Within BEEF-vdW on rescaled rev-vdW-DF2 geometries, I in place of one Pd atom 4.5 Å below the Pd(111) surface (remark: the same calculation in rev-vdW-DF2 missed its lab check on pure metals) is found to have a substitution energy ΔE_sub (I source: HI gas minus 0.5 H2, Pd sink: solid Pd) of 0.28 eV. Trihydrido(trimethylamine)aluminium adsorbed on bare (0001) face of ruthenium (at a gas pressure of 10 Pa, in a 1.01 nm² simulation cell) was studied in transition-state theory on r2SCAN+rVV10, where its log10(equilibrium coverage) of the molecularly adsorbed species at 250 °C, as a fraction of sites and with reactions neglected equals 0.0. Within harmonic transition-state theory on r2SCAN+rVV10//rev-vdW-DF2, the dissociation of adsorbed SiH3F into adsorbed SiH3 and F on Mo(110) (remark: the same calculation in rev-vdW-DF2 missed its lab check on barriers; it probably has a faster way to split) is found to have a log10 k_fwd (s⁻¹) at 200 °C of -3.2, a log10 k_fwd (s⁻¹) at 300 °C of -0.4, a log10 k_fwd (s⁻¹) at 400 °C of 1.5, a 300 °C reverse rate constant per site at unit coverages, log10(k/s⁻¹) of 0.4 and a log10 of the probability of reaction per surface impingement from the gas at 300 °C of 0.0. The reaction SiH3* → SiH2* + H* (decomposition of an adsorbed fragment; the group's H moves to a surface Si atom that is two bonds from its site) at two neighbouring atoms of a step's edge (Si-SiH3 and bare Si) on stepped 4H-SiC(000-1) surface with bilayer steps, H-terminated except at the reaction site (periodic surface cell, 2.62 nm²) was studied in ωB97M-V//r2SCAN+rVV10 (remark: r2SCAN+rVV10 missed its lab check on barriers), where its E_act equals 0.65 eV and its reverse barrier equals 0.80 eV. MoO2Cl2 adsorbed on a full inhibitor layer of benzenethiol (bound by PhSH + NH2* → C6H5S* + NH3; 3.4 per nm²) on amorphous Si3N4 surface with 4.3 NH2 nm⁻² and 4.3 NH nm⁻² (at a gas pressure of 10 Pa, in a 1.16 nm² simulation cell) was studied in transition-state theory on rev-vdW-DF2//r2SCAN+rVV10 (remark: not checked against measurements; one patch of a glass that a learned potential made; the slab has a lower form; with estimated vibrations), where its log10(equilibrium coverage) of the molecularly adsorbed species at 400 °C, as a fraction of sites and with reactions neglected equals -10.4. Within PBEsol ΔSCF on r2SCAN+rVV10 geometries, a Si atom (in C4H12NSi; bonded to 2 H and N, and to O of the surface) of the adsorbed product of the step O-H* + SiH2(NHtBu)2 → O-SiH2(NHtBu)* + tBuNH2 on hydroxylated α-Al2O3(0001), with 15.3 bridging OH per nm² (coverage 0.73 per nm²) (remark: its lab check passed, but had no case like this; the product may have lower forms) is found to have a Si 2p3/2 core-electron binding energy (CEBE) from the adsorbate-free substrate's vacuum level on a scale anchored to one measured line of 105.47 eV. fluorinated wurtzite ZnO(0001), with 5.6 bridging F per nm², after adsorbing 3.7 HF per nm² (1.08 nm² cell) was studied in HSE06//r2SCAN+rVV10 (remark: a rebuilt layer, which a real surface needn't reach; the polar slab has an unscreened field), where its E_vac(modified) − E_vac(unmodified), each relative to the potential deep in the slab equals -0.87 eV. the gas-phase dissociative electron attachment e⁻ + Ru(CO)2(CNMe) → Ru(CO)2⁻ + CNMe (CNMe: methyl isocyanide) was studied in r2SCAN-D4//ωB97X-D3(BJ) (remark: not checked against measurements), where its 0 K thermochemical threshold energy equals 0.51 eV. the splitting of an adsorbed O2 molecule into 2 O adatoms on Pt(111) was studied in optB88-vdW//rev-vdW-DF2 (remark: the same calculation in rev-vdW-DF2 missed its lab check), where its energy barrier for the surface reaction from the adsorbed initial state equals 0.32 eV and its transition-state energy referenced to the vapor-phase reactant equals -0.52 eV. Within PBE0-D3(BJ) on r2SCAN+rVV10 geometries, the reaction B-O + H2 → B-H + H-O of one molecule with one B-O bond in BPSG (Si28B6P4O75 model, Si:B:P = 14:3:2) (for one 1.35 Å bond taken as typical, with O (linking 1 B and 1 Si at 149°) displaced from the attacked B (3-fold coordinated by O)) (remark: the same calculation in r2SCAN+rVV10 missed its lab check on reaction energies; the glass is a bond-switching model; the attacked bond doesn't fully break) is found to have an energy of reaction from the separated gas molecule and glass, negative when energetically favored of 0.62 eV. A surface Mg atom (bonded to 5 O; 2.2 Å below the adsorbate-free surface's top heavy atom) beside the adsorbed product of the step SiMe3(NMe2) → SiMe3* + NMe2* on clean (100) surface of MgO (surface concentration Γ = 0.71 nm⁻²) was studied in HSE06 ΔSCF on r2SCAN+rVV10 geometries (remark: its lab check passed, but had no case like this; its calibration, in a metal, may not carry over; the product may have lower forms), where its Mg 2p3/2 core-electron binding energy (CEBE) from the adsorbate-free substrate's vacuum level on a scale anchored to one measured line equals 53.60 eV. An O atom (bonded to 1 In, 1 Ga and 2 Zn; 3.29 Å from the defect) at an O vacancy (charge +2; the missing O was bonded to 1 In, 1 Ga and 2 Zn; nearest metals In at 2.2 Å, Zn at 2.6 Å, Zn at 2.8 Å, Ga at 2.9 Å and Zn at 3.0 Å) in amorphous multicomponent oxide with In, Ga and Zn cations in a mole ratio of 5:1:6 was studied in r2SCAN (remark: not checked against measurements; a learned potential made the glass; the structure isn't a minimum in HSE06; without the cell's charged background, about 0.2 eV higher per unit of positive charge; with the core hole its sign may differ), where its O 1s BE shift (initial state only) vs. mean O BE of the defect-free film equals 0.23 eV and its initial-state chemical shift of the O 1s XPS binding energy from the same atom's defect-free value equals 0.15 eV.